Q: What does DFT (r2SCAN) give for Ba2AgWO6 [C2/m]?
A: The site magnetic moment (max.) is 0.40 Bohr magnetons, the saturation magnetisation μ_0M_s is 0.00 T and the energy gain of the FM state over the most stable alternative spin configuration is -56 meV per magnetic atom.

Task: estimate the DFT (r2SCAN) result for Ni3In2Ga [P6/mmm].
Answer: heat of formation -0.24 eV atom⁻¹